Within r2SCAN+rVV10, XeF2 on α-cristobalite SiO2 (101) with 4.9 F per square nanometre (coverage 0.61 per nm², intact) is found to have a shortest nonbonded distance from adsorbate F to surface Si of 3.13 Å and a largest change in Xe-F bond length on adsorption of 0.025 Å.